Within derived from AMSET without the carriers' screening of phonons (r2SCAN's bands fitted to HSE06's, with spin-orbit coupling), and from the phonons' Boltzmann equation (r2SCAN), In₅P₃S₃ (space group Cm, no. 8) (temperature: 300) is found to have a peak figure of merit with electrons at 900 K for the lattice scaled from 300 K of 0.162. Within derived from AMSET without the carriers' screening of phonons (r2SCAN's bands fitted to HSE06's, with spin-orbit coupling), and from the phonons' Boltzmann equation (r2SCAN+rVV10), ilmenite NaBiO3 (space group R-3) is found to have a peak figure of merit with electrons at 900 K for the lattice scaled from 300 K of 0.115. Within derived from AMSET without the carriers' screening of phonons (r2SCAN's bands fitted to HSE06's, with spin-orbit coupling), and from the phonons' Boltzmann equation (r2SCAN), AgZn₃InS₅ (space group P1, no. 1) is found to have a peak figure of merit with electrons at 900 K for the lattice scaled from 300 K of 0.305. Within derived from AMSET without the carriers' screening of phonons (r2SCAN's bands fitted to HSE06's, with spin-orbit coupling), and from the phonons' Boltzmann equation (r2SCAN), BaSe2S (space group P-421m) is found to have a peak figure of merit with electrons at 900 K for the lattice scaled from 300 K of 0.687. SrCa(O2)2 (space group C2) was studied in derived from AMSET without the carriers' screening of phonons (r2SCAN's bands fitted to HSE06's, with spin-orbit coupling), and from the phonons' Boltzmann equation (r2SCAN), where its peak figure of merit with electrons at 900 K for the lattice scaled from 300 K equals 0.1743. In2S3 (space group R-3c) was studied in derived from AMSET without the carriers' screening of phonons (r2SCAN's bands fitted to HSE06's, with spin-orbit coupling), and from the phonons' Boltzmann equation (r2SCAN+rVV10), where its peak figure of merit with electrons at 900 K for the lattice scaled from 300 K equals 0.228. ordered ZnSe₀.₂₅S₀.₇₅ (space group I-42m, no. 121) (temperature: 300) was studied in derived from AMSET without the carriers' screening of phonons (r2SCAN's bands fitted to HSE06's, with spin-orbit coupling), and from the phonons' Boltzmann equation (r2SCAN), where its peak figure of merit with electrons at 900 K for the lattice scaled from 300 K equals 0.066. Within derived from AMSET without the carriers' screening of phonons (r2SCAN's bands fitted to HSE06's, with spin-orbit coupling), and from the phonons' Boltzmann equation (r2SCAN+rVV10), ZrSnSe4 (space group P-3m1) (temperature: 300) is found to have a peak figure of merit with electrons at 900 K for the lattice scaled from 300 K of 0.437. PbIn₂S₄ (space group Pnma, no. 62) was studied in derived from AMSET without the carriers' screening of phonons (r2SCAN's bands fitted to HSE06's, with spin-orbit coupling), and from the phonons' Boltzmann equation (r2SCAN+rVV10), where its peak figure of merit with electrons at 900 K for the lattice scaled from 300 K equals 0.646. MgSnP2 (space group I-42d) was studied in derived from AMSET without the carriers' screening of phonons (r2SCAN's bands fitted to HSE06's, with spin-orbit coupling), and from the phonons' Boltzmann equation (r2SCAN), where its peak figure of merit with electrons at 900 K for the lattice scaled from 300 K equals 0.377. AgGaSnSe₄ (space group I-4, no. 82) was studied in derived from AMSET without the carriers' screening of phonons (r2SCAN's bands fitted to HSE06's, with spin-orbit coupling), and from the phonons' Boltzmann equation (r2SCAN+rVV10), where its peak figure of merit with electrons at 900 K for the lattice scaled from 300 K equals 0.62. Ga₄SnO₈ (space group C2/m, no. 12) was studied in derived from AMSET without the carriers' screening of phonons (r2SCAN's bands fitted to HSE06's, with spin-orbit coupling), and from the phonons' Boltzmann equation (r2SCAN), where its peak figure of merit with electrons at 900 K for the lattice scaled from 300 K equals 0.048.